{"compound": "monoclinic Ga2O3 (β phase, C2/m) with a substitutional B density of 6.3×10²⁰/cm³ (1.67% of the Ga lattice sites)", "system": "periodic array of neutral dopants, site beside 4 O, at the undoped r2SCAN lattice, site symmetry m, no spin-orbit coupling", "method": "TASK on r²SCAN geometries", "remark": "not checked against measurements", "theoretical host Eg without dopants [eV]": 4.060}